compound, space group, theory, volume [Å³/atom]
Al2S3, I41md, GGA-PBEsol, 23.6
Cu2PSe4, I-42m, r²SCAN, 22.5